Computed values

Hf<sub>3</sub>TaN in Pm-3m by DFT-r2SCAN -> heat of formation -0.76 eV atom⁻¹
BiSc<sub>2</sub>WO<sub>8</sub> in Cmmm by DFT-r2SCAN -> heat of formation -2.62 eV atom⁻¹